formula  space group  case  theory  remark  result  experimental value
LiBGeO$_{4}$  I$\bar{4}$  (100) face, film thickness 9.0 Å  PBE  -  calculated band gap 3.34 eV  -
pyrite-type SnO$_{2}$  Pa$\bar{3}$  (001) face, film thickness 5.1 Å  PBE  -  conduction band minimum below the vacuum level 6.43 eV  SnO2 (P42/mnm): electron affinity 4.9 eV
ordered Mg$_{0.2}$Zn$_{0.8}$S  R3m  -  LDA  -  unit-cell parameter a 3.786 Å; unit-cell edge length c 46.57 Å; calculated density 3.844 g/cm^3; mean distance to the closest neighbouring atom 2.305 Å; shortest interatomic distance 2.295 Å  -
SnZnSSe  R3m  nanosheet, 3L  LDA  doubtful  conduction band minimum below the vacuum level 4.08 eV  -